DFT results

Formula; Space group; Case; Method; Remark; Electron affinity (EA) [eV]
Tl2HSBr; P21/m; (100) surface, 12.0 Å film; N12; -; 2.60
barium strontium iron oxide Ba2SrFeO6; I4/m, No. 87; (100) face, d_slab = 5.9 Å; HSEsol; doubtful: this k-mesh is coarse for a metal; 3.57
Na5InO4; Pmmn; (100) surface, 11.0 Å film; vdW-DF3-opt1; -; 2.73
cesium rubidium copper antimonide Cs3Rb2CuSb2; R-3m, No. 166; (11-20) face, d_slab = 12.5 Å; DFT (r2SCAN); -; 1.54
rubidium gallium iodide Rb4GaI5; I4, No. 79; (110) face, d_slab = 15.9 Å; DFT (r2SCAN); -; 1.19
HfSn4S9Se; -; neutral Se on the S site (SeS) (site 3 of 9) in a sheet, 30-atom supercell; N12-SX; -; 5.26
CdSiN2; Pna21, No. 33; (010) face, d_slab = 10.0 Å; DFT (r2SCAN); -; 3.95
WSTe; Pm; sheet, 1 layer; optB88-vdW; -; 3.91
hafnium titanium sulfide Hf3TiS8; R-3m, No. 166; free-standing 2D crystal, 1L; DFT (LDA); -; 5.74
ScAlN2; P3m1; (11-20) surface, 8.3 Å film; optB88-vdW; -; 2.04
CaInO2Cl; C2/m; (100) surface, 16.2 Å film; hybrid DFT (HSE06); -; 3.88
indium aluminum antimonide InAl4Sb5; I-4, No. 82; (100) face, d_slab = 9.8 Å; DFT (r2SCAN); -; 4.21